DFT results

According to DFT (r2SCAN), tungsten carbide (space group P-6m2, No. 187) (WC-type structure, under a constant hydrostatic pressure of 8 GPa, in shear on (0001) along [1-100], other stresses relaxed, stress and strain counted from the hydrostatic state) has a shortest W–C bond length at peak stress among bonds present in the unstrained crystal of 2.06 Å and a largest separation of initially neighbouring tungsten and carbon atoms at the highest stress reached of 2.46 Å.